Simulation summary

Formula & System & Theory & Remark & Initial-state Ga 1s core-level shift (CLS) from the mean Ga binding energy in the defect-free film [eV] & Initial-state Ga 1s core-level binding energy shift relative to the same atom in the defect-free structure [eV] \\
\hline
amorphous InGaZnO4 of low density (5.53 g/cm³) & Ga atom (neighbours O at 1.76, 1.86, 1.90 and 2.13 Å; nearest metal Zn at 2.76 Å; 2.57 Å from the defect) at an O vacancy (charge +2; the missing O was bonded to 1 In and 2 Ga; nearest metals In at 2.1 Å, Ga at 2.6 Å, Ga at 2.6 Å, In at 3.3 Å and Zn at 3.4 Å) & r2SCAN meta-GGA & not checked against measurements; a learned potential made the glass; without the cell's charged background, about 0.2 eV higher per unit of positive charge; with the core hole its sign may differ & 0.98 & 0.88 \\